First-principles data

TiO(C2H3NO2)(OH)2²⁻ ion in water solution, square pyramidal, singlet, ligand bound by 1 O on N and 1 carbonyl O; ligand, in any protonation state: acetohydroxamate by B3LYP-D4/C-PCM with 12 explicit outer waters => mean bond length from Ti to the ligand's O on N 2.016 Å, mean bond length from Ti to the ligand's carbonyl O 2.075 Å, mean Ti–oxo bond distance 1.705 Å, mean Ti–OH bond distance 1.918 Å, nHB donated to outer-shell waters 2, hydrogen-bond number NHB (donor: outer waters, acceptor: solute) 9